First-principles data

formula  case  method  remark  Fermi contact term of the ⁶⁹Ga nucleus [MHz]  principal ⁶⁹Ga hyperfine coupling constant of smallest magnitude [MHz]  intermediate-magnitude ⁶⁹Ga A-tensor principal component [MHz]  principal ⁶⁹Ga HFCC (largest in magnitude) [MHz]
amorphous InGaZnO$_4$ (a-InGaZnO$_4$)  Ga atom (neighbours O at 1.83, 1.84, 1.89 and 1.94 Å; nearest metal Ga at 2.95 Å; 4.51 Å from the defect) at an O vacancy (charge +1; the missing O was bonded to 2 In and 1 Zn; nearest metals In at 1.9 Å, In at 2.2 Å, Zn at 2.5 Å, Ga at 3.4 Å and Ga at 3.6 Å)  HSE06 on r²SCAN geometries  not checked against measurements; a learned potential made the glass; this method's Ga and In couplings were 30 to 70% too small in two measured radicals; the isotropic part lacks core polarization; this form is never the stable one in HSE06  44.7  40.1  40.5  53.5
amorphous Ga$_2$O$_3$ (a-Ga$_2$O$_3$)  Ga atom (neighbours O at 1.91, 1.91, 1.91 and 1.92 Å; nearest metal Ga at 2.90 Å; 1.66 Å from the defect) at an O vacancy (charge +1; the missing O was bonded to 3 Ga; nearest metals Ga at 1.7 Å, Ga at 2.0 Å, Ga at 2.3 Å, Ga at 3.3 Å and Ga at 3.3 Å)  LAK on r²SCAN geometries  not checked against measurements; a learned potential made the glass; the isotropic part lacks core polarization; this form is never the stable one in HSE06  624  586  590  697
non-crystalline Ga-Zn oxide of metal composition Ga:Zn = 5:1  Ga atom (neighbours O at 1.89, 1.93, 1.94, 1.99 and 2.06 Å; nearest metal Zn at 2.69 Å; 3.8 Å from the defect) at an O vacancy (charge +1; the missing O was bonded to 3 Ga; nearest metals Ga at 1.6 Å, Ga at 1.7 Å, Ga at 2.6 Å, Ga at 3.3 Å and Ga at 3.4 Å)  r2SCAN  not checked against measurements; a learned potential made the glass; the structure isn't a minimum in HSE06; this method's Ga and In couplings were 30 to 70% too small in two measured radicals; the isotropic part lacks core polarization; this form is never the stable one in HSE06  -11.9  -11.5  -12.0  -12.2